Calculated properties

Calculations on Ti3IrSi4 [Pm] (-0.8% biaxial strain in the (001) plane) with r²SCAN yield a DOS within ~0.2 eV of E$_{F}$ of 0.502 states/eV per atom, an E$_{strain}$ of 1.565 meV per atom and a mean in-plane stress σ$_{∥}$ (positive = tensile) of -2.011 GPa.